DFT results

linear response in r²SCAN predicts that Y5GaS4 in I4/m has a dimensionless e-ph coupling constant of 0.29.
DFT-r2SCAN gives Ti3MnFe2Co2 in R-3m a largest atomic magnetic moment of 3.31 Bohr magnetons, a net magnetization of 0.60 T, a Fermi-level spin polarization magnitude of 55 % and an energy gain of the FM state over the most stable alternative spin configuration of 24 meV per magnetic atom.
DFT-r2SCAN gives the (130) surface of Hf2TiN in Cmmm a surface energy per unit area of 2.04 J m-2.
Boltzmann equation in r²SCAN gives Pr2SeS2 in Pnma (temperature: 300) a lattice thermal conductivity (κxx + κyy + κzz)/3 at 300 K in r2SCAN of 3.12 W m-1 K-1, a lattice thermal conductivity along the least conductive direction at 300 K (BTE, r2SCAN) of 2.39 W m-1 K-1, a ratio of maximum to minimum directional lattice thermal conductivity at 300 K from the Boltzmann transport equation with the r2SCAN functional of 1.72, a r2SCAN BTE mode-averaged phonon linewidth normalized by frequency at 300 K of 1.62 % and a relative coherence contribution to the lattice thermal conductivity at 300 K (BTE, r2SCAN) of 6.19 %.
a model fitted to full electron-phonon transport (PBEsol, on bands fitted to HSE06's) gives NaNbS2 in P63/mmc (carriers: electrons) a maximum n-type power factor (direction-averaged, from a model fitted to full matrix elements) of 33 μW/(cm K²).
DFT-r2SCAN predicts that In2GeS4 in C2/m has a volume per atom of 22.4 Å^3/atom.
r²SCAN+rVV10 predicts that PtInGe (100) in F-43m has a surface energy per unit area of 1.26 J m-2.
r²SCAN+rVV10 predicts that CH2ON4 in P41212 has a magnetic moment per atom of 0.00 μ_B/atom.
DFT-r2SCAN predicts that PbCu2FeTe4 in I-42m has a phonon MFP at 50% of cumulative κL at 300 K from the Boltzmann transport equation with r2SCAN of 124.9 nm and a relative weight of four-phonon processes in the scattering of heat-conducting phonons at 300 K (r2SCAN Boltzmann transport) of 15.9 %.
Boltzmann equation in r²SCAN+U predicts that NaGdTi2O6 in Pmn21 (remark: without scattering by spins) has a lattice thermal conductivity anisotropy κ_max/κ_min at 300 K (r2SCAN+U, BTE) of 1.25, a minimum over directions of the lattice thermal conductivity κl at 300 K from Boltzmann transport using r2SCAN with a Hubbard U correction of 3.24 W m-1 K-1 and an average κ_lat (r2SCAN+U, 300 K) of 3.61 W m-1 K-1.
DFT-r2SCAN gives Lu2ZrO5 in P-1 (window: 120 400) a Raman scattering efficiency of the strongest peak in the 120–400 cm⁻¹ range of 19.0 10⁻⁹ per cm and steradian, a differential Raman cross-section per unit volume summed over all non-LO lines between 120 and 400 cm⁻¹ of 175.2 10⁻⁹ per cm and steradian, an integrated intensity of the strongest Raman peak between 120 and 400 cm⁻¹ relative to the whole spectrum of 5 % and an ω_max(Γ) without LO-TO splitting of 814 cm⁻¹.
r²SCAN+rVV10 predicts that Ba2SrSb2 (110) in P21/c (remark: perhaps lowered by a distortion) has a surface energy per unit area of 0.60 J m-2.
DFT-r2SCAN gives InSe (103) in I4/mmm a surface energy per unit area of 0.31 J m-2.
DFT-r2SCAN gives Fe13Co2 in C2/m a width of the hyperbolic energy window of 0.00 eV, a metric chroma (C*) of 4, a color coordinate L* of 78, an a* of 0.00, a b* color value (+ yellow, − blue) of 4 and a smallest principal plasma frequency ħω_p of 5.86 eV.
DFT-r2SCAN gives the (110) surface of Sc4TiN5 in I4/mmm a surface energy per unit area of 1.32 J m-2.
MPB, on r²SCAN with the gap of HSE06 gives Ruddlesden-Popper Sr2TiO4 (gap: own) a shortest wavelength with anomalous dispersion in a waveguide of 674 nm.